| compound | case | method | remark | EB of occupied level 15 (numbered from the HOMO, degenerate levels grouped) [eV] | EB of occupied level 16 (numbered from the HOMO, degenerate levels grouped) [eV] | EB of occupied level 17 (numbered from the HOMO, degenerate levels grouped) [eV] | EB of occupied level 18 (numbered from the HOMO, degenerate levels grouped) [eV] | EB of occupied level 19 (numbered from the HOMO, degenerate levels grouped) [eV] | EB of occupied level 20 (numbered from the HOMO, degenerate levels grouped) [eV] |
|---|---|---|---|---|---|---|---|---|---|
| gaseous PhNO2 | name: nitrobenzene | G0W0@ωB97X-D3(BJ)//ωB97X-D3(BJ) | not checked against measurements | 20.6 | 22.5 | 24.5 | 25.3 | 27.6 | 32.1 |